Calculated properties

Calculations on a C atom (in C13H17HfO; bonded to 3 H and C; 3.8 Å above the adsorbate-free surface's top heavy atom) of the adsorbed product of the step Si-H* + Hf(MeCp)2Me(OMe) → Si-Hf(MeCp)2(OMe)* + CH4 on Si(100)-(2×1), with one H on each dimer atom (coverage 0.85 per nm²) with HSE06 ΔSCF on r2SCAN+rVV10 geometries (remark: its lab check passed, but had no case like this; the product may have lower forms) yield a C 1s binding energy (referenced to the vacuum level of the adsorbate-free surface, calibrated to one measured line) of 290.16 eV.

Calculations on a C atom (in C3H9Si; bonded to 3 H and Si; one of 3 alike) of reacted SiHMe3 (split into C3H9Si (on O) and H (on Si)) on dried amorphous SiO2, with strained, exposed Si and 1.4 free OH per nm² (coverage 0.69 per nm²) with r2SCAN ΔSCF on r2SCAN+rVV10 geometries (remark: its lab check passed, but had no case like this; one small patch, and a learned potential made the glass; the surface is metastable, as it has a lower form; other products may be lower) yield a C 1s binding energy (referenced to the vacuum level of the adsorbate-free surface, calibrated to one measured line) of 289.64 eV.

With r2SCAN ΔSCF on r2SCAN+rVV10 geometries, we obtain for a C atom (bonded to 4 Si of the surface) of reacted CF (split into C (on Si) and F (on Si)) on bare CoSi₂(111) slab whose topmost trilayer is Si–Co–Si (at a coverage of 0.91/nm²) (remark: its lab check passed, but had no case like this; other products may be lower) a C 1s BE (vs. EF, one-point calibration to experiment) of 282.57 eV.

With PBEsol ΔSCF on r2SCAN+rVV10 geometries, we obtain for a C atom (bonded to 2 H and 2 C; one of 2 alike) of intact adsorbed tricarbonyl(1,3-cyclohexadiene)ruthenium on bare TiN (100) substrate (at a coverage of 0.86/nm²) (remark: its lab check passed, but had no case like this; the hole is probably overscreened in this small cell; a charge-transfer final state, so the main line may lie higher) a C 1s BE (vs. EF, one-point calibration to experiment) of 285.61 eV.